[DFT (r2SCAN)] reduced-density amorphous InGaZnO₄ (ρ = 5.53 g cm⁻³), Zn atom (bonded to 4 O at 1.96 to 2.00 Å), undefected host, quenched structure no. 4 (remark: such values missed their lab check; a learned potential made the glass): quadrupole coupling C_Q of ⁶⁷Zn = 20.0 MHz, field-gradient asymmetry η = 0.45